r2SCAN+rVV10 predicts that a surface Co atom (bonded to 9 Co, and to O of the adsorbate; 0.1 Å above the adsorbate-free surface's top heavy atom; one of 2 alike) beside the adsorbed product of the step H2O → OH* + H* (H2O dissociates at a bond to H) on pristine cobalt (0001) substrate (adsorbate coverage of 1.19 per nm²) (remark: the product may have lower forms) has a smallest bond length d(Co–Co) of 2.41 Å, a d<sub>max</sub>(Co–Co) of 2.58 Å and a Co–O(ads) bond length of 1.98 Å.